Calculated properties

Within transition-state theory on r²SCAN+rVV10, the reaction Ru(tmm)(CO)3 → C7H5O3Ru* + H* (by C-H scission; Ru(tmm)(CO)3 = tricarbonyl(trimethylenemethane)ruthenium) at a full inhibitor layer of butanal (bound by butanal → C4H7O* + ½ H2; 4.0 per nm²), less one molecule per cell, on W(110) (clean surface) (1.48 nm² cell, gas at 10 Pa) (remark: not checked against measurements; from a constrained structure, not a true saddle; no path to this product was searched; the inhibitors move aside, over an unknown barrier; the top may be a constrained point on the way into the layer; with estimated vibrations) is found to have a log10 of the net rate per site in s⁻¹, ignoring competing reactions (150 °C) of -5.5, a log10 of the net rate per site in s⁻¹, ignoring competing reactions (250 °C) of -5.2 and a log10 of the net rate per site in s⁻¹, ignoring competing reactions (350 °C) of -4.9.